Simulation summary

* glassy InGaZnO4, Zn atom (bonded to 4 O; 2.91 Å from the defect) at an O vacancy holding one H (charge -1; as H on metal; the missing O was bonded to 1 Ga and 2 Zn; nearest metals Zn at 1.9 Å, Ga at 2.0 Å, Zn at 2.1 Å, Ga at 2.6 Å and Zn at 2.9 Å): HSE06 on r2SCAN geometries (remark: such values missed their lab check; a learned potential made the glass; metals trap two of the electrons, and in HSE06 such forms are almost never as stable as charge +1; includes a lasting rearrangement of the glass) ⁶⁷Zn quadrupolar coupling constant C_Q -9.4 MHz